{"formula": "tetragonal CsIF₄", "sg": "No. 140", "xc": "r²SCAN", "electron mass m* in the basal (ab) plane [mₑ]": 1.1, "me* along c [mₑ]": 1.2}
{"formula": "BaSr2SnSe4", "sg": "Imma", "xc": "r2SCAN+rVV10", "theoretical Eg [eV]": 2.14}